DFT results

Crystal	Space group	Case	Method	Remark	Minimum optical phonon frequency ω<sub>min</sub> at the Γ point (imaginary modes negative) [cm-1]
Rh<sub>2</sub>CoGe	I4/mmm, No. 139	-	DFT (LDA)	-	107.5
Ti<sub>3</sub>Co<sub>3</sub>RhAl	C222<sub>1</sub>, No. 20	-	PET-OMat-S (machine-learned potential)	-	130.5
Hf<sub>4</sub>Si<sub>2</sub>CP	P-3m1, No. 164	-	SOGGA	-	67.54
Nb<sub>3</sub>Ru<sub>4</sub>Ag	I4/mmm, No. 139	-	PET-OMat-S (machine-learned potential)	-	80.40
BiY<sub>2</sub>FeO<sub>6</sub>	R3, No. 146	-	MACE-MPA-0 (machine-learned potential)	not the ground state	102.8
NiAl3	Pmmm	-0.8% biaxial strain in the (001) plane	PET-OMAD-S (machine-learned potential)	-	116.7
Sr<sub>3</sub>Mg<sub>2</sub>Ag<sub>2</sub>P<sub>4</sub>	P-3m1, No. 164	-	DFT-PBEsol	-	57.29
Ag<sub>10</sub>Au<sub>2</sub>AlIn<sub>3</sub>	Pmmm, No. 47	-	MACE-MPA-0 (machine-learned potential)	-	27.65
Pd<sub>4</sub>Cd<sub>3</sub>	R-3, No. 148	-	DFT-PBEsol	-	56.37
Ni<sub>4</sub>Cd<sub>3</sub>Al	I4/mmm, No. 139	-	DFT-PBEsol	-	95.35
Co₂RuTiSi₅	P3m1	-	PET-OMat-S (machine-learned potential)	-	-70.86
In<sub>2</sub>Al<sub>4</sub>PSb<sub>5</sub>	Cm, No. 8	-	MACE-MPA-0 (machine-learned potential)	-	40.37
Ir2CoAl3	P4/mmm	-	DFT-PBEsol	-	99.89
C11H7AuIN	P-1	at 4 GPa	r²SCAN+D3(BJ)	-	29.41
Hf<sub>3</sub>Rh	Pm-3n, No. 223	-	DFT (r2SCAN)	-	39.28
Nb6MnIn	Pm-3	-	DFT-PBEsol	-	127.3